the gas-phase dissociative ionization e⁻ + SnHCl3 → SnHCl2 + Cl⁺ + 2 e⁻ | B2GP-PLYP-D3(BJ)//ωB97X-D3(BJ) (remark: not checked against measurements) | minimum energy thermochemically required for the reaction at 0 K 16.57 eV
a-InGaZnO4 (low density, 4.75 g/cc), O atom (bonded to 2 In, 1 Ga and 1 Zn; 3.88 Å from the defect) at interstitial H (charge +1; as a hydroxyl; nearest metals In at 2.7 Å, In at 2.8 Å, Zn at 2.9 Å, In at 3.2 Å and In at 3.6 Å) | LAK on r2SCAN geometries (remark: such values missed their lab check; a learned potential made the glass; includes a lasting rearrangement of the glass) | ¹⁷O quadrupole coupling C_Q (eQV_zz/h) -2.86 MHz
Ca/Hf co-substituted AlN in the layered hexagonal phase, kept flat, with cation-site fractions of 4.17% and 4.17%, respectively, stress-free, one quasi-random Al44Ca2Hf2N48 cell | r2SCAN+rVV10 | effective number of nearest neighbors of Al 4.6 | average bond length l_av of Al 1.954 Å | effective number of nearest neighbors of Ca 5.0 | average bond length l_av of Ca 2.210 Å | effective number of nearest neighbors of Hf 4.9 | average bond length l_av of Hf 2.082 Å
a-In–Ga–Zn–O with cation ratio In:Ga:Zn = 2:1:2, O atom (neighbours Ga at 1.83 Å (which has 4 O), Ga at 1.95 Å (5 O), In at 2.21 Å (6 O); 3.92 Å from the defect) at an O vacancy (charge 0; the missing O was bonded to 2 In, 1 Ga and 1 Zn; nearest metals Zn at 1.5 Å, In at 1.9 Å, Ga at 2.5 Å, In at 2.6 Å and Zn at 3.1 Å), 1 eV broadening, energy scale calibrated to ZnO's measured peak | r2SCAN with half a core hole (remark: such values missed their lab check; a learned potential made the glass) | onset energy of the oxygen K-edge NEXAFS spectrum at the 0.25 Mb level 532.23 eV | O K-edge XAS centroid (528–548 eV) 539.02 eV | energy of the 1st of 2 peaks in the oxygen K-edge X-ray absorption spectrum 534.8 eV | absorption peak position E_peak at the O K edge (peak 2 of 2) 537.0 eV
Ia-3 phase of In2O3 in which niobium substitutes for 6.25% of the indium atoms (1.9×10²¹ dopants per cm³), periodic array of neutral dopants, site beside 6 O, at the undoped r2SCAN lattice, site symmetry 2, no spin-orbit coupling | LAK on r2SCAN geometries (remark: not checked against measurements; another form is close in energy, and other methods may prefer it) | ΔE_VBM (doped − undoped, lowest sublevel, minority spin) -0.133 eV | minority-spin spectral weight of the lowest level of the split valence band edge 21 % | ΔE on doping, 2nd-lowest split VBM level (minority spin) -0.085 eV | host VBM character of the second-lowest VBM-derived minority-spin level 60 %
gaseous SF3, name: sulfur trifluoride | binary-encounter-Bethe (BEB) theory on Hartree-Fock orbitals with an ωB97M-V threshold | maximum total electron ionization cross section σ_max 5.50 Å²
pristine W(110), reaction C3H7Si* → C3H7* + Si* at a full inhibitor layer of trichloro(propyl)silane (bound by Si(nPr)Cl3 → SiC3H7* + 3 Cl*; 1.3 per nm²), 1.48 nm² cell | rev-vdW-DF2//r2SCAN+rVV10 (remark: r2SCAN+rVV10 missed its lab check on layers' densities and losses) | E_a 1.50 eV
beta-Ga2O3 (C2/m), Mg on Ga's site, on the 4i site with 6 O neighbours at a mean 2.00 Å | DD-RSH-CAM | nearest-neighbor Mg-O distance (charge state +1) 1.96 Å | magnesium displacement from the lattice site in the +1 charge state 0.25 Å | nearest-neighbor Mg-O distance (charge state 0) 1.98 Å | magnesium displacement from the lattice site in the 0 charge state 0.12 Å | nearest-neighbor Mg-O distance (charge state -1) 2.00 Å | magnesium displacement from the lattice site in the -1 charge state 0.01 Å
Mo substituting for one Ru atom at a depth of 4.3 Å in Al-terminated RuAl(100) | rev-vdW-DF2 (remark: this method missed its lab check on pure metals) | ΔE_sub (Mo from Mo(s), Ru to Ru(s)) 1.07 eV
dissociation of SiCl(NH2) into Si(NH2) and Cl in the gas phase | PBE0-D3(BJ)//ωB97X-D3(BJ) (remark: not checked against measurements) | bond dissociation energy at 0 K 4.45 eV
pristine Ru(0001), reaction [C4H10O3P]H* + Ru(EtCp)2 → [C4H10O3P]Ru(EtCp)* + EtCpH (Ru(EtCp)2 = bis(ethylcyclopentadienyl)ruthenium) at a full inhibitor layer of butylphosphonic acid (bound by BuPO3H2 → PC4H10O3* + ½ H2; 5.7 per nm²), less one molecule per cell,, 1.57 nm² cell, gas at 10 Pa | transition-state theory on optB88-vdW//r2SCAN+rVV10 (remark: not checked against measurements; from a constrained structure, not a true saddle; the final products' energy is unknown; the reference layer relaxed to a lower form; with estimated vibrations) | log10 of the net rate per site in s⁻¹ at 150 °C, ignoring competing reactions -34.6 | log10 of the net rate per site in s⁻¹ at 250 °C, ignoring competing reactions -28.3 | log10 of the net rate per site in s⁻¹ at 350 °C, ignoring competing reactions -24.0
the reaction CH3CH(CH3)N* → CH3C(CH3)N* + H* on Cu(111) | rev-vdW-DF2 (remark: not checked against measurements) | ΔE_r (each adsorbed species calculated separately) -0.02 eV
one oxygen atom incorporated on the nickel sublattice of NiSi at 1.7 Å below the Ni/Si-terminated (111) face, axes b < a < c, O relaxes off the site | r2SCAN+rVV10 on rescaled rev-vdW-DF2 geometries (remark: the same calculation in rev-vdW-DF2 missed its lab check on pure metals; metastable, as the impurity lies lower away from the site; reference state: a whole plane shifted sideways, so it may depend on the slab's size) | ΔE_seg (this site minus the equivalent site at 4.0 Å depth) -1.17 eV
SiOCH-like methylated a-SiO2 (2.8 Si-CH3/nm², 1.4 OH/nm²) after MoOF4 has reacted with surface O-H to give surface O-MoOF3 and release HF, reaction MoOF3* + H2 → MoHOF2* + HF, 1.45 nm² cell | r2SCAN+rVV10 (remark: one patch of a glass that a learned potential made; the reference surface relaxed to a lower form; the slab may have a lower form) | d_TS(H–F) of the bond formed in the reaction 1.26 Å | d_TS(Mo–H) of the bond formed in the reaction 1.93 Å | interatomic H–H distance at the TS for a bond that breaks 0.95 Å | d_TS(Mo–F) of the bond cleaved in the reaction 2.19 Å | lower limit on the imaginary-mode wavenumber at the TS 884 cm^-1 | zero-point energy difference between the transition state and the separated reactants 0.12 eV
fluorine-terminated germanium (111) with one Ge-F bond per top-layer atom, etch step (*Ge)3GeF + HF(g) → (*Ge)2GeF2 + *GeH (HF breaking the Ge-Ge back bond), 1.25 nm² cell | r2SCAN+rVV10 | final-state length of the newly formed Ge–F bond 1.74 Å | final-state length of the newly formed Ge–H bond 1.54 Å
wurtzite AlN with Li on 2.08% of the cation sites and Si on 4.17% of the cation sites, stress-free, one quasi-random Al45Si2LiN48 cell, single domain | r2SCAN+rVV10 (remark: not checked against measurements) | elastic stiffness constant C11 401 GPa | elastic stiffness constant C12 137 GPa | elastic stiffness constant C13 106 GPa | elastic stiffness constant C33 375 GPa | elastic stiffness constant C44 121 GPa
short-circuited SrMoO3/PbTiO3/SrMoO3 (001) capacitor with a tetragonal P4mm film and MoO2-terminated electrodes, 17 cation planes thick, ending in PbO, cubic perovskite SrMoO3 strained to fit the film, abrupt single-domain model | PBEsol with a finer k-mesh on r2SCAN+rVV10 geometries (remark: the same calculation in r2SCAN+rVV10 missed its lab check; sensitive to the k-mesh; carriers spilled into the film in r2SCAN+rVV10, so barriers and fields reflect a pinned band edge, not the interface; includes any change in the interface's bonding) | n-type SBH difference between polarization states (away from minus toward the electrode) 1.06 eV
gaseous Si(NHMe)⁺, singlet, cation of: (methylamido)silicon | ωB97X-D3(BJ) | d(Si–N) 1.642 Å
β-Si3N4, hydrogen-silicon pair (H_i–Si_N), charge 0, C1 but nearly Cs symmetry | RPBE at r2SCAN's lattice | hydrogen–silicon bond distance in the defect center 1.482 Å
gas-phase dissociation n-C3F7I⁺ → C2F5 + CF2I⁺, parent molecule: heptafluoro-1-iodopropane | ωB97M-V//ωB97X-D3(BJ) (remark: not checked against measurements) | E_diss at 0 K 1.72 eV
gaseous AlMe(nPr), name: methyl(propyl)aluminium | ωB97M-V//ωB97X-D3(BJ) (remark: not checked against measurements) | vertical ionization energy 6.67 eV | vertical EA 0.59 eV | electron affinity E(optimized neutral) − E(optimized anion) 1.02 eV | VDE of the anion 1.22 eV
N dangling bond (backed by two Si) near the interface of Si3N4 on the polar faces of GaN, 5.5 Å into the amorphous Si3N4 from interface 1, the Ga face, (0001), of GaN against Si3N4, total charge 0, reaction: N• + H2 → N-H + H | HSE06 (remark: one path at one site in one model; an end point may not be fully relaxed; more than one step, with one saddle converged; not checked against measurements) | apparent reaction barrier measured from the isolated neutral dangling bond and gaseous H2 1.17 eV
interstitial O in amorphous In2O3, at a site where it rests at charge 0 as a peroxide ion, with O bonded to In at 2.13 Å, In at 2.21 Å, and O bonded to In at 2.18 Å, In at 2.28 Å | DD-PBE0 (remark: a learned potential made the glass; not checked against measurements, and a related check on crystals missed; a single hole may be bound too weakly; one site in one model) | effective U of the defect -0.96 eV
coincidence interface of RhAl(110) with O-terminated α-quartz SiO2(0001), matched at 10:6 surface cells, rotated by 0°, SiO2 strained by 0.9% and -1.1% | r²SCAN (remark: this method missed its lab check; an idealized interface; a lower structure may exist; the partner has distorted; the bare oxygen-rich face may have a lower form) | adhesion energy 4.90 J m⁻²
gaseous LuOCl, name: chlorooxolutetium | ωB97M-V without VV10//ωB97X-D3(BJ) (remark: not checked against measurements) | static isotropic electronic polarizability α_iso 7.67 Å^3
free-standing (101) slab of polar orthorhombic (Pca21) HfO2 with 8 cation layers, polar axis c, with 1 × (Cl⁻ added on the positive face and H⁺ added on the negative face) per 36 Å² cell | HSE06 on r2SCAN+rVV10 geometries (remark: not checked against measurements; sensitive to the arrangement of H) | vacuum level (VL) offset of the +P face with respect to the −P face 1.49 eV | ionization energy shift with respect to the bare film (referenced to the bulk band edge, average of both faces) 0.01 eV
gaseous RhMe(CO)2, name: dicarbonyl(methyl)rhodium | binary-encounter-Bethe (BEB) theory on Hartree-Fock orbitals with an ωB97M-V threshold (remark: not checked against measurements; Hartree-Fock's electronic state may differ from DFT's) | Maxwellian electron-impact ionization rate coefficient at T_e = 2 eV 4.2e-16 m³/s | Maxwellian electron-impact ionization rate coefficient at T_e = 3 eV 2.9e-15 m³/s | Maxwellian electron-impact ionization rate coefficient at T_e = 5 eV 1.7e-14 m³/s | Maxwellian electron-impact ionization rate coefficient at T_e = 10 eV 8.9e-14 m³/s
the reaction CH3C(CH2)NH2* → CH2C(CH2)NH2* + H* on Ni-terminated δ-Ni2Si(100) (axes b < a < c) | r2SCAN+rVV10//rev-vdW-DF2 (remark: the same calculation in rev-vdW-DF2 missed its lab check) | reaction barrier measured from the adsorbed reactant 0.96 eV | energy of the activated complex relative to the reactant in the gas phase -1.17 eV
two-atom system of uncharged Cl and La in free space, lowest electronic state found, head-on collision, by centre-of-mass energy | scalar-relativistic Hartree-Fock (remark: not checked against measurements) | minimum interatomic separation R_min in a collision at 1 eV 1.952 Å | minimum interatomic separation R_min in a collision at 3 eV 1.875 Å | minimum interatomic separation R_min in a collision at 10 eV 1.701 Å | minimum interatomic separation R_min in a collision at 30 eV 1.460 Å | minimum interatomic separation R_min in a collision at 100 eV 1.152 Å | minimum interatomic separation R_min in a collision at 300 eV 0.860 Å
dissociative electron attachment to gas-phase BCl3(PH3) producing BCl3⁻ and PH3 | r2SCAN-D4//ωB97X-D3(BJ) (remark: not checked against measurements) | minimum energy thermochemically required for the reaction at 0 K -0.42 eV
hydroxylated monoclinic ZrO2(-111), with 4.5 bridging OH per nm², reaction O-H* + Ru(EtCp)2 → O-Ru(EtCp)* + EtCpH (Ru(EtCp)2 = bis(ethylcyclopentadienyl)ruthenium) at a full inhibitor layer of butanethiol (bound by BuSH + OH* → C4H9S* + H2O; 3.0 per nm²), 1.33 nm² cell | HSE06-D3(BJ)//r2SCAN+rVV10 (remark: not checked against measurements; from a constrained structure, not a true saddle) | transition-state energy relative to the separated reactants 2.85 eV | barrier height measured from the adsorbed state 3.77 eV | E_TS(inhibited) − E_TS(uninhibited), each at its best site 2.07 eV
gaseous Rh(hfac)(CO)2, name: dicarbonyl(hexafluoroacetylacetonato)rhodium | binary-encounter-Bethe (BEB) theory on Hartree-Fock orbitals with an ωB97M-V threshold (remark: not checked against measurements; Hartree-Fock's electronic state may differ from DFT's) | total electron-impact ionization cross section at 10 eV 0.129 Å² | total electron-impact ionization cross section at 12 eV 0.501 Å² | total electron-impact ionization cross section at 15 eV 1.58 Å² | total electron-impact ionization cross section at 20 eV 4.15 Å² | total electron-impact ionization cross section at 30 eV 11.3 Å² | total electron-impact ionization cross section at 50 eV 19.5 Å²